Relaxed structures from a DFT study of these cases:
- interstitial Br in Ru2Al3 (I4/mmm)
- a neutral Al vacancy in Ru2Al3 (I4/mmm); the lowest of the inequivalent Al sites
- Br trapped at a vacancy of Al in Ru2Al3 (I4/mmm); the lowest of the inequivalent Al sites
- a neutral Ru vacancy in Ru2Al3 (I4/mmm)
- Br trapped at a vacancy of Ru in Ru2Al3 (I4/mmm)
- Br migration by the interstitial mechanism in Ru2Al3 (I4/mmm)

They can include metastable forms, forms that only their symmetry keeps from distorting, and reference structures, such as a clean host or a free molecule. Many lattices were held, and may come from another functional. Learned potentials proposed many of the starting structures, and made any amorphous part.

A supercell (75 Al, 1 Br and 50 Ru atoms), relaxed in r2SCAN:
126
Lattice="7.6993 -7.6993 -7.1388 7.6993 7.6993 7.1388 -7.6993 -7.6993 7.1388" pbc="T T T"
Ru 6.156 -9.237 -5.63
Ru 6.156 -6.164 -5.633
Ru 9.239 -6.144 -5.632
Al 7.686 -7.669 -4.389
Al 3.09 -9.249 -2.757
Al 6.123 -9.196 -2.817
Al 3.093 -6.189 -2.751
Al 6.147 -6.14 -2.778
Al 9.239 -6.122 -2.8
Al 3.097 -3.079 -2.769
Al 6.154 -3.079 -2.768
Al 9.239 -3.079 -2.786
Ru 7.663 -7.658 -1.565
Ru 4.623 -7.694 -1.507
Ru 4.623 -4.621 -1.511
Ru 7.691 -4.605 -1.526
Ru 10.788 -4.605 -1.526
Al 3.086 -12.309 -0.001
Al 3.086 -9.249 -0.001
Al 6.136 -9.176 -0.001
Al 0.01 -6.159 -0.001
Al 3.07 -6.159 -0.001
Al 6.159 -6.138 -0.001
Al 9.239 -5.979 -0.001
Al 0.01 -3.079 -0.001
Al 3.07 -3.079 -0.001
Al 6.16 -3.079 -0.001
Al 9.239 -3.079 -0.001
Al 9.239 -0.18 -0.001
Al 0.01 0 -0.001
Al 3.07 0.001 -0.001
Al 6.159 -0.02 -0.001
Al 12.319 -0.02 -0.001
Ru -1.567 -10.779 1.513
Ru 1.54 -10.778 1.506
Ru -1.544 -7.694 1.506
Ru 1.54 -7.714 1.507
Ru 4.623 -7.694 1.506
Ru -1.543 -4.621 1.509
Ru 1.54 -4.626 1.532
Ru 4.623 -4.621 1.509
Ru 7.69 -4.605 1.525
Ru 10.788 -4.605 1.525
Ru 7.69 -1.554 1.525
Ru 10.788 -1.554 1.525
Ru 1.54 -1.533 1.532
Ru 4.623 -1.537 1.509
Ru 4.623 1.535 1.506
Ru 7.663 -7.658 1.564
Ru 7.663 1.499 1.564
Ru 10.815 1.499 1.564
Al -0.013 -6.189 2.75
Al 3.093 -6.189 2.749
Al 3.093 0.03 2.75
Al -0.011 -12.308 2.756
Al -0.011 -9.249 2.756
Al 3.09 -9.249 2.756
Al 6.123 -9.196 2.815
Al 6.147 -6.14 2.777
Al 9.239 -6.122 2.799
Al -0.018 -3.079 2.768
Al 3.098 -3.079 2.768
Al 6.153 -3.079 2.766
Al 9.239 -3.079 2.785
Al 6.147 -0.019 2.777
Al 9.239 -0.037 2.8
Al 12.331 -0.019 2.777
Al 6.123 3.037 2.816
Al 9.239 2.986 2.85
Al 12.355 3.037 2.816
Al 1.54 -7.736 4.338
Al -1.576 -4.662 4.322
Al 1.54 -4.713 4.288
Al 4.656 -4.662 4.322
Al 4.656 -1.497 4.322
Al 1.54 -1.446 4.288
Al -4.606 -7.669 4.388
Al -1.552 -7.718 4.361
Al 4.631 -7.718 4.361
Al 7.686 -7.669 4.388
Al -4.609 -4.609 4.382
Al 7.688 -4.609 4.382
Al 7.688 -1.55 4.382
Al 7.686 1.51 4.388
Al 4.631 1.559 4.361
Al 4.625 4.62 4.371
Al 7.682 4.62 4.37
Ru -0.081 -3.08 5.447
Ru 3.16 -3.08 5.447
Ru -0.009 -9.253 5.613
Ru 3.088 -9.253 5.613
Ru -3.077 -9.237 5.628
Ru 6.156 -9.237 5.628
Ru -3.076 -6.164 5.631
Ru -0.036 -6.2 5.574
Ru 3.116 -6.2 5.574
Ru 6.156 -6.164 5.631
Ru 9.239 -6.144 5.63
Ru -3.053 -3.079 5.625
Ru 6.132 -3.079 5.625
Ru 9.239 -3.079 5.631
Ru 3.116 0.042 5.574
Ru 6.156 0.005 5.631
Ru 9.239 -0.015 5.63
Ru 6.156 3.078 5.628
Ru 9.239 3.073 5.605
Al 1.54 -5.341 7.138
Al -1.563 -4.682 7.138
Al 4.642 -4.681 7.138
Al 7.693 -4.609 7.138
Br 1.54 -3.079 7.138
Al 4.642 -1.477 7.138
Al 7.693 -1.549 7.138
Al 1.54 -0.818 7.138
Al 4.62 1.561 7.138
Al 4.619 4.62 7.138
Ru -3.052 -3.079 8.652
Ru 3.116 0.041 8.703
Ru -0.08 -3.08 8.829
Ru 3.16 -3.079 8.83
Al -4.609 -4.608 9.895
Al 4.631 1.559 9.916
Al 4.625 4.62 9.905
Al 4.656 -1.497 9.954
Al 1.54 -1.446 9.988
Ru 1.54 -1.533 12.744

A supercell (74 Al, 1 Br and 50 Ru atoms), relaxed in r2SCAN:
125
Lattice="7.6993 -7.6993 -7.1388 7.6993 7.6993 7.1388 -7.6993 -7.6993 7.1388" pbc="T T T"
Ru 6.173 -6.172 -5.644
Al 3.08 -9.235 -2.775
Al 3.081 -6.237 -2.807
Al 6.168 -6.168 -2.772
Al 6.238 -3.08 -2.807
Al 9.236 -3.08 -2.775
Br 3.08 -3.08 -2.687
Ru 4.598 -4.597 -1.55
Ru 4.618 -10.779 -1.518
Ru 4.627 -7.692 -1.514
Ru 7.698 -7.697 -1.515
Ru 7.693 -4.626 -1.514
Ru 10.78 -4.617 -1.518
Al 3.08 -9.239 -0.001
Al 0.006 -6.154 0.003
Al 3.081 -6.17 0.007
Al 6.155 -6.154 0.002
Al 6.171 -3.08 0.007
Al 9.24 -3.08 -0.001
Al 0.006 -0.005 0.003
Al 6.155 -0.005 0.002
Al 3.081 -3.08 0.135
Ru -1.546 -10.779 1.537
Ru 1.54 -10.779 1.517
Ru -1.526 -7.686 1.495
Ru 1.543 -7.696 1.508
Ru 4.618 -7.696 1.507
Ru 7.687 -7.686 1.495
Ru -1.536 -4.617 1.507
Ru 1.54 -4.621 1.513
Ru 4.622 -4.621 1.512
Ru 7.697 -4.617 1.507
Ru -1.536 -1.542 1.507
Ru 1.54 -1.538 1.513
Ru 4.622 -1.538 1.512
Ru 7.697 -1.542 1.507
Ru 10.78 -1.539 1.516
Ru 1.543 1.537 1.507
Ru 4.618 1.537 1.507
Ru 7.687 1.527 1.495
Ru 10.78 1.547 1.537
Al 0.015 -12.34 2.758
Al 0.015 -9.217 2.758
Al 3.081 -9.237 2.771
Al 6.146 -9.217 2.758
Al 0.004 -6.156 2.771
Al 3.081 -6.161 2.772
Al 6.157 -6.156 2.771
Al 9.218 -6.145 2.758
Al -0.001 -3.08 2.772
Al 3.081 -3.08 2.81
Al 6.162 -3.08 2.772
Al 9.238 -3.08 2.771
Al 0.004 -0.003 2.771
Al 3.081 0.002 2.772
Al 6.157 -0.003 2.771
Al 9.218 -0.014 2.758
Al 12.341 -0.014 2.758
Al -4.619 -7.622 4.332
Al 7.623 4.62 4.332
Al -1.531 -7.691 4.367
Al 1.543 -7.695 4.369
Al 4.618 -7.695 4.369
Al 7.692 -7.691 4.367
Al -4.619 -4.623 4.364
Al -1.535 -4.617 4.369
Al 1.54 -4.62 4.369
Al 4.621 -4.62 4.369
Al 7.696 -4.617 4.369
Al -1.535 -1.542 4.369
Al 1.54 -1.539 4.369
Al 4.621 -1.539 4.369
Al 7.696 -1.542 4.369
Al 1.543 1.536 4.369
Al 4.618 1.536 4.369
Al 7.692 1.532 4.367
Al 4.624 4.62 4.364
Ru -3.101 -9.262 5.589
Ru -0.006 -9.233 5.625
Ru 3.081 -9.242 5.621
Ru -3.072 -6.167 5.625
Ru -0.002 -6.162 5.623
Ru 3.081 -6.165 5.63
Ru 6.163 -6.162 5.624
Ru -0.005 -3.08 5.629
Ru 3.081 -3.08 5.621
Ru 6.166 -3.079 5.63
Ru 9.242 -3.08 5.621
Ru 3.08 0.006 5.63
Ru 6.163 0.003 5.624
Ru 9.234 0.008 5.625
Ru 6.167 3.074 5.625
Ru 9.262 3.102 5.589
Al -4.619 -7.688 7.146
Al 1.546 -7.698 7.136
Al 4.615 -7.698 7.137
Al -4.619 -4.619 7.138
Al -1.538 -4.614 7.136
Al 1.535 -4.625 7.127
Al 4.626 -4.625 7.127
Al 7.699 -4.614 7.136
Al -1.538 -1.545 7.136
Al 1.535 -1.534 7.127
Al 4.626 -1.534 7.127
Al 7.699 -1.545 7.137
Al 1.546 1.539 7.136
Al 4.615 1.539 7.136
Al 4.62 4.62 7.138
Al 7.689 4.62 7.146
Ru 3.081 -3.08 8.59
Ru -3.078 -3.079 8.655
Ru 0.008 -3.079 8.676
Ru 3.08 -0.007 8.676
Ru 3.081 3.079 8.655
Al 1.5 -4.66 9.874
Al 4.661 -4.66 9.874
Al -4.619 -4.622 9.91
Al -1.554 -4.641 9.897
Al 1.5 -1.499 9.874
Al 4.66 -1.5 9.874
Al 4.642 1.554 9.897
Al 4.623 4.62 9.91
Ru 1.563 -1.562 12.728
Ru -1.532 -1.533 12.764
Ru 1.534 1.533 12.764

A supercell (75 Al, 1 Br and 49 Ru atoms), relaxed in r2SCAN:
125
Lattice="7.6993 -7.6993 -7.1388 7.6993 7.6993 7.1388 -7.6993 -7.6993 7.1388" pbc="T T T"
Ru 9.169 -6.14 -5.568
Br 6.414 -5.909 -5.362
Al 3.064 -9.254 -2.779
Al 3.052 -6.183 -2.786
Al 6.136 -3.055 -2.772
Al 12.327 -3.068 -2.762
Al 3.021 -3.029 -2.739
Al 9.344 -2.975 -2.683
Al 6.168 -6.149 -2.609
Ru 4.602 -4.613 -1.552
Ru 7.726 -4.593 -1.552
Ru 4.617 -7.701 -1.541
Al 0.154 -12.165 -0.113
Al 0.085 -0.129 -0.058
Al 3.08 -12.312 -0.012
Al 3.094 -9.225 -0.017
Al 3.073 -6.163 -0.012
Al 6.164 -6.155 0.027
Al 0.008 -3.1 -0.006
Al 3.082 -3.092 0
Al 6.153 -3.08 -0.007
Al 9.237 -3.082 0.022
Al 12.256 -0.061 -0.018
Al 3.066 -0.002 -0.001
Al 6.147 -0.003 0.001
Al 9.226 -0.006 0.004
Ru 1.568 -10.751 1.482
Ru 4.614 -10.777 1.508
Ru -1.54 -7.741 1.518
Ru 1.542 -7.706 1.509
Ru 4.626 -7.692 1.498
Ru 7.692 -7.698 1.501
Ru -1.54 -4.646 1.513
Ru 1.539 -4.631 1.511
Ru 4.62 -4.626 1.501
Ru 7.696 -4.623 1.51
Ru -1.537 -1.553 1.529
Ru 1.554 -1.565 1.494
Ru 10.764 -1.554 1.504
Ru 4.61 -1.541 1.509
Ru 7.687 -1.54 1.514
Ru 4.578 1.54 1.518
Ru 7.672 1.54 1.513
Ru 10.764 1.542 1.528
Ru -1.521 -10.849 1.571
Al 3.086 -12.296 2.789
Al 0.022 -9.233 2.79
Al 3.106 -9.213 2.758
Al 6.153 -9.237 2.762
Al 0.001 -6.176 2.769
Al 3.081 -6.165 2.762
Al 6.158 -6.16 2.761
Al 0.006 -3.107 2.779
Al 3.089 -3.099 2.764
Al 6.15 -3.082 2.759
Al 9.235 -3.083 2.771
Al 12.234 -0.083 2.791
Al 3.075 -0.02 2.776
Al 6.142 -0.002 2.766
Al 9.215 -0.011 2.771
Al 0.108 -0.199 2.869
Al 0.241 -12.076 2.976
Al 7.705 -4.613 4.344
Al -4.63 -7.695 4.367
Al -1.546 -7.705 4.37
Al 1.551 -7.692 4.377
Al 4.627 -7.691 4.373
Al -4.623 -4.639 4.357
Al -1.546 -4.637 4.366
Al 1.542 -4.637 4.366
Al 4.614 -4.623 4.362
Al -1.564 -1.566 4.352
Al 1.59 -1.598 4.4
Al 4.624 -1.55 4.367
Al 7.68 -1.543 4.357
Al 1.565 1.518 4.367
Al 4.615 1.534 4.37
Al 7.682 1.534 4.366
Al 7.681 4.622 4.366
Ru -3.09 -9.238 5.624
Ru -0.001 -9.231 5.631
Ru 6.159 -9.226 5.647
Ru -3.092 -6.166 5.634
Ru -0.004 -6.165 5.631
Ru 3.091 -6.16 5.647
Ru 6.168 -6.15 5.642
Ru 9.218 -6.16 5.648
Ru -3.085 -3.085 5.612
Ru -0.007 -3.088 5.615
Ru 3.073 -3.083 5.615
Ru 6.158 -3.101 5.648
Ru 9.261 -3.058 5.579
Ru 0.006 -0.016 5.587
Ru 3.081 -0.01 5.624
Ru 6.152 -0.013 5.634
Ru 9.233 -0.006 5.612
Ru 3.088 3.078 5.631
Ru 6.153 3.076 5.631
Ru 9.23 3.073 5.615
Ru 3.103 -9.216 5.652
Al -1.552 -4.618 7.135
Al 1.519 -4.612 7.132
Al 4.491 -4.535 7.081
Al 4.617 -1.553 7.138
Al -1.544 -1.545 7.127
Al 1.527 -1.537 7.138
Al 7.707 -1.54 7.127
Al 1.54 1.534 7.132
Al 4.617 1.527 7.139
Al 7.701 1.528 7.135
Al 4.614 4.607 7.143
Ru -0.012 -3.08 8.65
Ru 3.054 -3.065 8.633
Ru 3.079 -0.009 8.648
Ru 3.08 3.068 8.653
Al -1.556 -4.619 9.908
Al 1.512 -4.613 9.918
Al 1.52 -1.53 9.903
Al 4.599 -1.544 9.915
Al 1.538 1.531 9.897
Al 4.618 1.523 9.904
Al 4.609 4.596 9.909
Al 4.42 -4.512 10.006
Al -0.004 -0.004 11.501
Ru 1.537 -1.546 12.753

A supercell (75 Al, 1 Br and 49 Ru atoms), relaxed in r2SCAN:
125
Lattice="7.6993 -7.6993 -7.1388 7.6993 7.6993 7.1388 -7.6993 -7.6993 7.1388" pbc="T T T"
Ru 6.16 -9.147 -5.591
Ru 9.148 -6.159 -5.592
Al 3.056 -9.263 -2.764
Al 3.057 -3.056 -2.764
Al 9.263 -3.056 -2.764
Br 6.16 -6.16 -2.664
Ru 4.643 -7.676 -1.556
Ru 7.676 -7.677 -1.555
Ru 4.643 -4.643 -1.556
Ru 7.677 -4.642 -1.556
Ru 4.615 -10.768 -1.516
Ru 10.769 -4.614 -1.517
Al 0.105 -12.213 -0.063
Al 0.106 -0.105 -0.063
Al 12.214 -0.105 -0.063
Al 3.084 -12.312 -0.008
Al 3.082 -9.237 0.005
Al 0.009 -6.159 -0.006
Al 3.061 -6.159 0.01
Al 3.082 -3.082 0.005
Al 6.16 -3.06 0.01
Al 9.237 -3.081 0.005
Al 12.313 -3.083 -0.008
Al 6.16 -0.009 -0.006
Al 6.16 -6.159 0.13
Ru -1.54 -10.871 1.547
Ru 1.552 -10.767 1.497
Ru -1.54 -7.712 1.504
Ru 1.54 -7.698 1.512
Ru 4.621 -7.698 1.505
Ru 7.699 -7.698 1.505
Ru -1.54 -4.607 1.504
Ru 1.54 -4.62 1.512
Ru 4.621 -4.62 1.506
Ru 7.699 -4.62 1.505
Ru 1.552 -1.551 1.497
Ru 10.768 -1.551 1.497
Ru 4.621 -1.539 1.512
Ru 7.699 -1.539 1.511
Ru 4.607 1.54 1.504
Ru 7.712 1.54 1.504
Ru 10.872 1.54 1.547
Al 3.089 -12.306 2.757
Al 0.093 -12.226 2.805
Al 0.013 -9.229 2.757
Al 3.09 -9.229 2.774
Al -0.006 -6.159 2.765
Al 3.081 -6.159 2.768
Al 6.16 -6.159 2.765
Al 0.013 -3.089 2.756
Al 3.09 -3.089 2.774
Al 6.16 -3.08 2.768
Al 9.229 -3.089 2.774
Al 12.306 -3.089 2.756
Al 0.094 -0.092 2.805
Al 12.226 -0.093 2.805
Al 3.089 -0.012 2.757
Al 6.16 0.006 2.765
Al 9.23 -0.012 2.756
Al -1.54 -10.702 4.343
Al -1.539 -1.617 4.343
Al 1.617 1.54 4.343
Al 10.702 1.54 4.343
Al -4.617 -7.69 4.362
Al -1.54 -7.704 4.363
Al 1.538 -7.69 4.361
Al 4.628 -7.691 4.375
Al 7.692 -7.691 4.375
Al -4.617 -4.628 4.362
Al -1.54 -4.614 4.363
Al 1.538 -4.628 4.362
Al 4.628 -4.627 4.375
Al 7.692 -4.627 4.375
Al 1.564 -1.563 4.375
Al 4.629 -1.537 4.362
Al 7.69 -1.537 4.362
Al 4.614 1.54 4.363
Al 7.705 1.54 4.363
Al 4.629 4.618 4.362
Al 7.69 4.617 4.361
Ru -3.084 -9.25 5.622
Ru 0.005 -9.249 5.623
Ru 3.072 -9.247 5.602
Ru -3.075 -6.159 5.623
Ru -0.004 -6.159 5.623
Ru 3.081 -6.159 5.646
Ru 0.005 -3.069 5.623
Ru 3.072 -3.071 5.602
Ru 6.16 -3.081 5.645
Ru 9.248 -3.071 5.602
Ru 3.069 -0.005 5.622
Ru 6.16 0.005 5.624
Ru 9.25 -0.005 5.623
Ru 6.16 3.076 5.623
Ru 9.25 3.085 5.622
Ru 6.16 -6.159 5.765
Al -4.616 -7.706 7.131
Al 1.537 -7.706 7.131
Al -1.54 -4.61 7.133
Al 1.537 -4.613 7.131
Al 4.515 -4.514 7.076
Al -1.539 -1.559 7.149
Al 1.538 -1.538 7.144
Al 4.614 -1.536 7.131
Al 7.706 -1.536 7.131
Al 1.56 1.54 7.149
Al 4.611 1.54 7.133
Al 7.706 4.616 7.131
Al 6.16 -6.16 8.424
Ru 3.069 -3.068 8.636
Ru -3.078 -3.08 8.65
Ru -0.001 -3.08 8.651
Ru 3.081 0.001 8.65
Ru 3.081 3.079 8.65
Al -1.54 -4.625 9.904
Al 1.531 -4.607 9.895
Al 4.527 -4.527 9.944
Al -1.539 -1.539 9.907
Al 1.53 -1.529 9.913
Al 4.607 -1.53 9.895
Al 1.54 1.54 9.907
Al 4.625 1.54 9.904
Ru 1.549 -1.548 12.741
Ru -1.539 -1.538 12.784
Ru 1.539 1.54 12.784
